Simulation summary

AgNiO3 (silver nickel oxide) (R-3), (01-15)-oriented surface / DFT (r2SCAN) / WF: 6.23 eV
Y3FeNi intermetallic (C2/m), (10-1)-oriented surface / DFT (r2SCAN) / WF: 2.71 eV